Simulation summary

compound, space group, case, method, largest eigenvalue of the on-site force-constant matrix of Zn [eV/Å²]
ZnInGaO4, R3m, ordered model, HSE, 10.9